First-principles data

formula, space group, system, method, remark, result
Cs2GeSe3, "C2/m, no. 12", "bands: hse06, direction: fastest, kelvin: 300, field: 20, length: 50, alpha: 0.52", "ensemble Monte Carlo (on r2SCAN's valleys corrected by HSE06, with an input set by hand)", with an input chosen by hand, electron drift velocity at 20 kV/cm 0.0135 10⁷ cm/s; electron ⟨E⟩ at 20 kV/cm 0.041 eV; transient electron drift velocity averaged over the initial 50 nm at 20 kV/cm 0.01 10⁷ cm/s; electron drift mobility in the field direction from Monte Carlo simulation 7 cm² V⁻¹ s⁻¹
Cu2Se3Si, "Cc, no. 9", -, ensemble Monte Carlo (on r2SCAN's valleys corrected by HSE06), -, electron drift velocity at 20 kV/cm 1.25 10⁷ cm/s